| Formula | Symmetry | System | measured | Theory | Theoretical band gap [eV] |
|---|---|---|---|---|---|
| trigonal ordered Pb₂SnSe₀.₅Te₂.₅ | No. 156 | - | - | Hartree-Fock | 4.59 |
| orthorhombic ordered Hf₀.₅Zr₀.₅O₂ | No. 65 | - | - | hybrid DFT (HSE06) | 5.19 |
| rhombohedral Pb₄SnTe₅ | No. 166 | -3% biaxial strain in the (0001) plane, other dimensions held | Pb0.8Sn0.2Te (alloy, Fm-3m): band gap 0.21 eV (300 K, p-type, electrolyte contact, near-surface region, capacitance-voltage extrapolation) | MVS | 0.56 |
| GeSn4C | Cm | at 1.5 GPa | - | v2-sregTM | 0.00 |